| Crystal | Symmetry | Case | Method | Remark | Result |
|---|---|---|---|---|---|
| tantalum monocarbide | Fm-3m, cubic | Cl interstitial defect, Cl takes a site of C and pushes that atom out, under 1 bar each of HCl and H2, if no compound forms | RPBE on rescaled r²SCAN geometries | not checked against measurements; the small cell strains the interstitial, raising its energy | log10 of the chlorine solubility (atoms per host atom) at 100 °C -131.3; log10 of the chlorine solubility (atoms per host atom) at 400 °C -74.8; log10 of the chlorine solubility (atoms per host atom) at 800 °C -48.5 |
| nickel | Fm-3m, cubic | O interstitial defect, ferromagnetic, most stable site, O next to 6 Ni | RPBE | - | lowest of the three local vibrational mode energies of O (host atoms fixed) 51 meV; second-lowest of the three local vibrational mode energies of O (host atoms fixed) 51 meV; highest vibrational mode energy ħω of O (host atoms fixed) 51 meV |
| one He atom on free-standing pristine monolayer InSe | - | - | r²SCAN+rVV10 | r2SCAN+rVV10 missed its lab check on the few such cases measured | energy of the penetration transition state with respect to the free gas 1.33 eV; physisorption energy (negative if bound) -0.010 eV; energy of the local minimum inside the opening referenced to the gas-phase species 0.55 eV; Ea for membrane permeation (from the physisorbed state) 1.34 eV; height of the highest peak of the crossing energy profile above the well within the opening 0.78 eV |
| an extra Mo atom in borosilicate glass with four B to 15 Si | - | charge 0, mean over cells' lowest sites | HSE06 on r²SCAN geometries | not checked against measurements; the glass is a bond-switching model | solution energy relative to a free Mo atom -0.29 eV |
| clean a-Al2O3 | - | reaction Al(OCH3)2* + CH3OH(g) → Al(OCH3)3* + H* (on O) at a top Al atom (originally bonded to 3 O), 1.11 nm² cell | rev-vdW-DF2//r²SCAN+rVV10 | not checked against measurements; one patch of a glass that a learned potential made | reaction energy for uptake of the ligand -0.93 eV |
| HfO2(-111) (monoclinic, hydroxylated, 2.3 terminal OH nm⁻² + 2.3 bridging OH nm⁻²) | - | C atom (bonded to 2 O and C, and to O of the surface) of intact adsorbed CF3COOH, coverage 0.76 per nm² | PBEsol ΔSCF on r²SCAN+rVV10 geometries | not checked against measurements; at best metastable, as a reacted form is lower; a bond of the surface opens | C 1s BE shift (reference: C attached to C and 2 O in CF3COOH vapor) -1.87 eV |
| vacuum-separated Hf0.5Zr0.5O2 (001) slab containing 6 cation layers and constructed from the monoclinic structure (space group P21/c) | - | Hf and Zr in alternate planes, with 1 × (O replaced by 2 F) on each face per 27 Å² cell | r²SCAN+rVV10 | not checked against measurements | interlayer spacing between cation layers 1 and 2 (numbered from the surface with the higher vacuum level) 2.591 angstrom; interlayer spacing between cation layers 2 and 3 (numbered from the surface with the higher vacuum level) 2.607 angstrom; interlayer spacing between cation layers 3 and 4 (numbered from the surface with the higher vacuum level) 2.605 angstrom; interlayer spacing between cation layers 4 and 5 (numbered from the surface with the higher vacuum level) 2.607 angstrom; interlayer spacing between cation layers 5 and 6 (numbered from the surface with the higher vacuum level) 2.590 angstrom |
| rock-salt MgO with 6 Be for Mg in 16 formula units | - | one quasi-random cell, stress-free, space group P1, pseudocubic axes a ≤ b ≤ c | DFT-LDA | the same calculation in PBEsol on the r2SCAN+rVV10 structure missed its lab check; the rock-salt cell is probably only metastable; the rock-salt cell is far from its ideal form | optical relative permittivity parallel to a 3.11; optical dielectric constant along the b axis 3.09; high-frequency dielectric constant along c 3.10 |